Computed values

Crystal	Symmetry	Case	Theory	Remark	Result
ZrO2 (polar orthorhombic Pca2₁) doped with Mg on 3.12% of the cation sublattice and charge-balanced by vacancies on 1.56% of O sites	-	biaxially strained (-1%) (001) film, single Zr31MgO63 SQS, coherent polarization reversal by exchange of the polar and nonpolar spacer layers	r2SCAN+rVV10	this method missed its lab check; real films switch at far lower fields	intrinsic coercive field from the path's steepest slope (forward) 8.8 MV/cm; intrinsic coercive field from the path's steepest slope (backward) 6.9 MV/cm
gas-phase oxidative addition RhCp + CH3CH2I → Rh(C2H5)CpI	-	-	CCSD(T)//ωB97X-D3(BJ)	the same calculation in ωB97M-V missed its lab check on transition metals' reaction enthalpies	reaction enthalpy at 298 K -289.8 kJ/mol
InGaZnO4 quenched into the amorphous state at 270 K ps⁻¹	-	Zn atom (bonded to 6 O; 3.37 Å from the defect) at interstitial H (charge +1; as a hydroxyl; nearest metals Ga at 2.4 Å, Zn at 2.5 Å, Zn at 2.6 Å, In at 2.9 Å and Zn at 2.9 Å)	r2SCAN meta-GGA	such values missed their lab check; a learned potential made the glass; includes a lasting rearrangement of the glass	quadrupole coupling C_Q of ⁶⁷Zn -11.9 MHz; field-gradient asymmetry η 0.70
dissociation of adsorbed OH into adsorbed H and O on Pt(111)	-	-	rev-vdW-DF2	this method missed its lab check	activation barrier from the adsorbed reactant 0.99 eV
gas-phase dissociation Mo(NtBu)2Br → Mo(NtBu)2 + Br	-	-	ωB97M-V//ωB97X-D3(BJ)	not checked against measurements; a ground state's spin is unsure	bond dissociation energy at 0 K 4.08 eV
isolated neutral H–Fe atom pair	-	lowest potential curve found, separated-atom asymptote set to zero	scalar-relativistic LDA	not checked against measurements	interaction energy (0.05 Å apart) 5223.4 eV; interaction energy (0.07 Å apart) 3308.4 eV; interaction energy (0.1 Å apart) 1960.0 eV; interaction energy (0.125 Å apart) 1383.7 eV; interaction energy (0.15 Å apart) 1027.2 eV; interaction energy (0.2 Å apart) 617.0 eV
wurtzite GaN	P63mc	P on N's site, net spin 1 μB at charge +1 and 0 μB at charge 0	HSE06 hybrid DFT	-	transition level above valence band (+1/0) 0.17 eV; transition level below conduction band (+1/0) 3.05 eV
a-HfO2 (6.7 OH/nm²)	-	reaction O-H* + Hf(NMe2)4 → O-Hf(NMe2)3* + HNMe2 (Hf(NMe2)4 = tetrakis(dimethylamido)hafnium) at a full inhibitor layer of trichloro(propyl)silane (bound by Si(nPr)Cl3 + H* → SiC3H7Cl2* + HCl; 2.5 per nm²), 1.19 nm² supercell, gas pressure 10 Pa	transition-state theory on ωB97M-V//r2SCAN+rVV10	not checked against measurements; a higher saddle may lie on the way; a surface atom is drawn up, over an unknown barrier; an unconfirmed saddle; one patch of a glass that a learned potential made; other bonds change too; with estimated vibrations	log10 of the reverse rate constant in s⁻¹ (250 °C) -3.2
the aqueous oxidation of the Si-Si bond of SiH2(OH)-SiH2CH3 (a cluster model of carbon-doped silicon) by HO2⁻	-	3 further explicit waters, etchant at 1 mol/L, multistep oxidation	r2SCAN-D4/SMD//B3LYP-D4	this method missed its lab check	Gibbs energy of the reactant complex relative to the separated reactants (25 °C) -13.8 kJ/mol; Gibbs energy of the first transition state relative to the separated reactants (Si-O forms, 25 °C) 21.0 kJ/mol; Gibbs energy of the intermediate relative to the separated reactants (adduct, 25 °C) 4.0 kJ/mol; Gibbs energy of the second transition state relative to the separated reactants (Si-O forms, Si-Si breaks, O-O breaks and H transfer, 25 °C) -4.6 kJ/mol; Gibbs energy of the product complex relative to the separated reactants (25 °C) -550.6 kJ/mol
P-4m2 Si3Ge with 7.5×10²⁰ Sb atoms/cm³ occupying 2.08% of the Si positions	-	ordered alloy, periodic array of neutral dopants, site beside 2 Si and 2 Ge, at the undoped r2SCAN lattice, site symmetry mm2, no spin-orbit coupling	LAK on r2SCAN geometries	not checked against measurements; another form is close in energy, and other methods may prefer it; the sampled k-points may miss some valleys	Fermi level above the conduction band edge (undoped host with as many electrons in jellium) 0.359 eV
gallium-doped tetragonal ZrO2 (space group P42/nmc) with Ga on 12.5% of its cation sites and compensating vacancies on 3.12% of its O sites	-	cell and ions relaxed to zero stress, single Zr28Ga4O62 SQS cell	DFT-LDA	not checked against measurements; the tetragonal cell is distorted, and is tetragonal only on average	calculated band gap (counting any defect levels) 3.7 eV
(101)-oriented alpha-cristobalite SiO2 with 4.9 Q3 Si-OH surface sites per nm²	-	band of the antisymmetric Hf-Cl stretch of Cl bonded to Hf (the lower in wavenumber of 2 such; one mode per cell) at the reacting site after the step Hf-O-H* + HfCl4 → Hf-O-HfCl3* + HCl (earlier: HfCl4 binds at O-H and loses Cl as HCl, then H2O replaces the grafted group's Cl with OH, releasing HCl (three times)), 1.6 nm² surface cell	r2SCAN+rVV10	not checked against measurements; the product may have lower forms; less sure, as it couples to atoms that were held	infrared intensity (per cell, field normal to the surface) 0.4 km/mol
gaseous BMe2(OSiMe3)	-	name: dimethyl(trimethylsiloxy)borane	ωB97X-D3(BJ)	-	Hirshfeld charge on the B atom 0.24 e; Hirshfeld charge on each methyl ligand -0.07 e; Hirshfeld charge on the trimethylsiloxo ligand -0.10 e
gas-phase reaction Cu(hfac)2(NMe3) → Cu(hfac)2 + NMe3	-	hfac: hexafluoroacetylacetonato	PBE0-D3(BJ)	this method missed its lab check	bond dissociation enthalpy at 298 K 71.3 kJ/mol; reaction entropy at 298 K and 1 bar 161 J/(mol K)
surface reaction SiI3CH2CHCH2_ads → SiI2CH2CHCH2_ads + I_ads on CoSi(100), Co/Si termination	-	-	harmonic transition-state theory on rev-vdW-DF2	this method missed its lab check on barriers	log10 of the forward rate constant in s⁻¹ (200 °C) 10.6; log10 of the forward rate constant in s⁻¹ (300 °C) 10.9; log10 of the forward rate constant in s⁻¹ (400 °C) 11.2; log10 of the reaction probability per collision from the gas (300 °C) 0.0
OCHNCH(O)CO adsorbed on Cu(111)	-	-	rev-vdW-DF2	some starts fell apart, so it may be short-lived	net Bader charge on the adsorbate -1.21 e; work function change on adsorption (one adsorbate per 0.9 nm²) -0.08 eV; highest harmonic wavenumber of the adsorbate 2935 cm-1
beta-silicon nitride	-	vacancy-O pair (v_Si–O_i), ground-state structure at each charge state q	r2SCAN meta-GGA	the supercell may bias an open shell's anisotropy; not checked against measurements	slope of the formation energy with tensile biaxial strain in the (001) plane (charge -3, Fermi level at the valence band top) -135 meV/%; slope of the formation energy with tensile strain under uniaxial stress along [100] (charge -3, Fermi level at the valence band top, minimum over orientations) -74 meV/%; slope of the formation energy with tensile strain under uniaxial stress along [100] (charge -3, Fermi level at the valence band top, maximum over orientations) 4 meV/%
CH3C(CH)CH* dissociation into CH3CCH* and CH* on the Al/Rh-terminated RhAl(110) surface	-	-	RPBE//rev-vdW-DF2	the saddle has no imaginary mode on a rigid slab; the barrier may be too low, as DFT didn't follow the whole path	activation barrier from the adsorbed reactant 1.33 eV
Br on S's site in free-standing monolayer 1T-PtS2	-	-	HSE06 hybrid DFT	a hybrid suits the metal reservoir poorly; a lower bound, as the guest's own compounds aren't counted; not checked against measurements	formation energy when neutral (Pt-rich, with Br from solid Br) 0.19 eV; formation energy when neutral (S-rich, with Br from solid Br) 0.90 eV
gaseous Cu(OH)(dmap)	-	name: (1-dimethylamino-2-propoxo)(hydroxo)copper	B2GP-PLYP-D3(BJ)//ωB97X-D3(BJ)	not checked against measurements	vertical ionization energy 8.72 eV
zinc-blende indium arsenide	#216	Cu interstitial defect (Cu_i)	DD-RSH-CAM	a lower state may be missing; this method missed its lab check	highest stable charge 1 e; lowest stable charge 0.00 e
amorphous In-Zn oxide (In:Zn = 1:2)	-	O atom (bonded to 1 In and 3 Zn; 3.27 Å from the defect) at an O vacancy (charge 0; the missing O was bonded to 2 In and 2 Zn; nearest metals Zn at 1.7 Å, In at 1.8 Å, In at 2.1 Å, Zn at 2.9 Å and Zn at 3.5 Å)	r2SCAN meta-GGA	not checked against measurements; a learned potential made the glass; it may ionize in a larger cell; with the core hole its sign may differ	initial-state O 1s binding-energy shift (relative to its element's mean in the defect-free film) 0.45 eV; initial-state O 1s binding-energy shift (relative to the same atom without the defect) -0.09 eV
ZnO (wurtzite), Mg content 33.3% of cation sites	-	uniform switching path through layered-hexagonal, (0001) film, ε_biax = -1%, one quasirandom Zn32Mg16O48 cell	r2SCAN meta-GGA	the same calculation in r2SCAN+rVV10 missed its lab check; real films switch at far lower fields	intrinsic coercive field from the path's steepest slope (forward) 29.2 MV/cm; intrinsic coercive field from the path's steepest slope (backward) 29.1 MV/cm
single Cu-for-Al substitution 2.1 Å under the mixed Al–Ru termination of RuAl(110)	-	-	r2SCAN+rVV10 on rescaled rev-vdW-DF2 geometries	the same calculation in rev-vdW-DF2 missed its lab check on pure metals; the slab may have a lower magnetic state	substitution energy (Cu taken from solid Cu, Al returned to solid Al) 2.39 eV; segregation energy (from the like site 4.2 Å deep, negative if this site is favored) 0.04 eV